diamond cubic Si, Al$_{Si}$–Au$_{Si}$ complex, charge +1, spin 1/2, about Cs symmetry, nucleus: Au with 3 Si at 2.42 to 2.45 Å and 1 Al at 2.56 Å, part of the defect, 2.42 Å from the atom with the most spin
functional: DD-PBE0 on HSE06 geometries
remark: transition-metal guests' couplings missed their lab check
isotropic HFCC of gold-197: -28.2 MHz
dipolar part T of the ¹⁹⁷Au hyperfine coupling (A∥ = a$_{iso}$ + 2T): 14.1 MHz

first transition state in the aqueous cleavage of the Si-C bond of Si(OH)2F-CH3 (a cluster model of a low-k organosilicate) by HF, 3 further explicit waters, etchant at 1 mol/L, associative path; at this point: Si-F forms and H transfer
functional: B3LYP-D4/C-PCM
interatomic distance r(Si-C) for the bond to the departing group: 1.856 Å
magnitude of the imaginary vibrational frequency: 153 cm⁻¹
internuclear distance of the nascent Si–F bond: 2.149 Å
angle between the forming bond and the leaving-group bond: 86 degrees

HCl adsorbed on bare W(110), coverage 0.88 per nm², reacted: split into Cl (on W) and H (on W), 1 Cl-H bond opened
functional: rev-vdW-DF2
remark: the same calculation in r2SCAN+rVV10 missed its lab check; other products may be lower
E$_{ads}$ for reactive adsorption from the gas phase (negative if exothermic): -2.71 eV

4H-SiC (P63mc), Ga on Si's site, 4H polytype, charge 0, spin 1/2, on the hexagonal site of Si, about C1 symmetry, nucleus: C with 4 Si at 1.89 to 1.90 Å, 6.05 Å from the atom with the most spin
functional: PBEsol on HSE06 geometries
carbon-13 contact hyperfine coupling: 3.11 MHz
b(¹³C) (where A∥ = a + 2b): 5.10 MHz
N↑ − N↓ in the atom's Voronoi cell: 0.046 electrons

α-cristobalite SiO$_{2}$(101) with 4.9 single Si-OH groups per nm², etch step (*O)3SiF + F2(g) → (*O)2SiF2 + *OF (F2 breaking the Si-O back bond), 1.63 nm² cell
functional: rev-vdW-DF2//r²SCAN+rVV10
remark: not checked against measurements
adsorption energy of the reactant in the initial state, negative when bound: -0.22 eV
ΔE$_{rxn}$ (separated reactants → product): -1.21 eV

bare (0001) face of ruthenium, (cyclopentadienyl)tris(dimethylamido)hafnium adsorbed on a full inhibitor layer of bis(dimethylamino)dimethylsilane (bound by SiMe2(NMe2)2 → SiC6H17N2* + ½ H2; 1.9 per nm²), 1.57 nm² cell, gas at 10 Pa
functional: transition-state theory on r²SCAN+rVV10
remark: not checked against measurements; with estimated vibrations
base-10 logarithm of the equilibrium fractional coverage of the intact adsorbate at 250 °C, without reactions: -8.5

reduced-density amorphous InGaZnO$_{4}$ (ρ = 4.75 g cm⁻³), O atom (bonded to 2 Ga and 1 Zn at 1.87 to 1.99 Å), defect-free, quenched sample 7
functional: LAK on r²SCAN geometries
remark: such values missed their lab check; a learned potential made the glass
¹⁷O QCC (C_Q): 4.42 MHz

wurtzite GaN alloyed with Mg and Zr at 8.33% and 8.33% of the cation sites, respectively, (0001) film at +2% biaxial strain, one quasi-random Ga40Mg4Zr4N48 cell, single domain
functional: r²SCAN+rVV10
remark: not checked against measurements
e33: 1.59 C m⁻²
e31: -0.32 C m⁻²
e15: -0.20 C m⁻²
piezoelectric modulus e$_{31}$,f of a laterally clamped film: -0.87 C m⁻²